Formula, Symmetry, System, Method, Remark, Surface energy σ [J/m^2]
wurtzite AlN, P63mc, "(11-20) surface, 9.3 Å film", PET-OMAD-S+D3(BJ) (machine-learned potential), -, 2.8
(110)-oriented L21 Co₂CrSi surface, -, 8.0-Å-thick slab, r2SCAN, doubtful: it includes the strain energy of another functional's geometry, 2.7
(010)-oriented CdHgZnS₃ surface, "Imm2, orthorhombic", 4.0-Å-thick slab, PBE+D3(BJ), doubtful: it includes the strain energy of another functional's geometry, 0.5
rock-salt HfN, Fm-3m, "(001) surface, 9.0 Å film", PBEsol, -, 1.8
Ru3RhCo2Al6, P2/m, "(100) surface, 12.4 Å film", MACE-MPA-0 (machine-learned potential), -, 2.4
monoclinic CoGe, C2/m, "(100) surface, 17.1 Å film", PBEsol, -, 2.1
(100)-oriented ThOSe surface, "P4/nmm, tetragonal", 10.0-Å-thick slab, r2SCAN, -, 1.1
zinc-blende BP, F-43m, "(110) surface, 11.2 Å film", PBE+D3(BJ), doubtful: it includes the strain energy of another functional's geometry, 2.5
(101̄0)-oriented ZrVC₂ surface, "R3̄m, rhombohedral", 3.6-Å-thick slab, PBE, doubtful: it includes the strain energy of another functional's geometry, 2.6
(112̄0)-oriented CoAg surface, "P6̄m2, hexagonal", 8.0-Å-thick slab, PBE, doubtful: it includes the strain energy of another functional's geometry, 1.2
(111)-oriented Cs₂SeBr₆ surface, "Fm3̄m, cubic", 12.3-Å-thick slab, PET-MAD-S 1.6 (machine-learned potential), -, 0.1
(110)-oriented LiAgF₂ surface, "I4̄2d, tetragonal", 5.5-Å-thick slab, PBE, -, 0.3
(100)-oriented PdNiGe₂ surface, "Pmn2₁, orthorhombic", 3.6-Å-thick slab, PW91, doubtful: it includes the strain energy of another functional's geometry, 1.1
(112̄0)-oriented ZrWN₂ surface, "P6̄m2, hexagonal", 3.7-Å-thick slab, PET-OMAD-S (machine-learned potential), -, 1.4
MgLiSn, F-43m, "(110) surface, 11.2 Å film", PBEsol, -, 0.4
β-Ge3N4, P63/m, "(0001) surface, 4.7 Å film", PBEsol, doubtful: it includes the strain energy of another functional's geometry, 2.2
(010)-oriented TiTaAl₄ surface, "Amm2, orthorhombic", 5.9-Å-thick slab, PET-OMAD-S (machine-learned potential), -, 1.9
(010)-oriented Na₆ZnSn₂ surface, "C2/m, monoclinic", 5.4-Å-thick slab, PET-OMAD-S (machine-learned potential), -, 0.3
(100)-oriented CaN₂ surface, "I4/mmm, tetragonal", 7.2-Å-thick slab, PBE+D3, -, 0.8
(110)-oriented beta1-NiZn surface, -, 9.6-Å-thick slab, vdW-DF2, doubtful: it includes the strain energy of another functional's geometry, 1.4
(100)-oriented PbFCl-type BaHCl surface, -, 10.9-Å-thick slab, MACE-MPA-0 (machine-learned potential), -, 0.4
LuScPt2Bi2, R3m, "(11-20) surface, 9.3 Å film", r2SCAN, doubtful: it includes the strain energy of another functional's geometry, 1.1
(112̄0)-oriented SrSi₂ surface, "P3̄m1, trigonal", 4.0-Å-thick slab, PBEsol, -, 0.8
(112̄0)-oriented LaY surface, "P6̄m2, hexagonal", 9.0-Å-thick slab, PBEsol, -, 1.0